At the r²SCAN level, AsO2Cl3 (space group No. 9) shows a calculated smallest valence-to-conduction band separation at the same k-point of 3.02 eV.

At the r2SCAN+U level, KVF3 (space group No. 20) shows a maximum local magnetic moment of 2.22 Bohr magnetons, a magnetisation μ_0M of 0.00 T and an energy of the lowest non-ferromagnetic order relative to the ferromagnetic state of -75 meV per magnetic atom.